Simulation summary

r2SCANh predicts that Mg14FeSnSi8O32 (P-1) has a volume of 10.6 Å³ per atom.

r2SCANh gives BaSr15Ge16O48 (Fm-3m) a calculated band gap of 1.91 eV.

PBEsol predicts that W2Mo3Si3 (Ibam) has a magnetic moment of 0.00 μB per atom.

HSE06 gives Sr11MgV24O72 (Pm) a calculated band gap with spin-orbit coupling of 4.22 eV.

r2SCAN+rVV10 predicts that Ba2YAlTe5 (Cmc2_1) has a magnetic moment of 0.00 μB per atom.

r²SCAN gives ScMn6Ga2Ge4 (P-6m2) a bulk modulus of 90 GPa.

r²SCAN predicts that Sc3Co2In4 (P-6) has a density of 6.86 g/cm³, an energy above competing phases of 14 meV/atom, a cohesive energy of 3.86 eV/atom and a states at Fermi level of 0.42 per eV per atom.

r²SCAN gives a neutral Nb vacancy defect in Cs2NbF6 (P-3m1) a change of the net moment by a vacancy of 0.08 μB.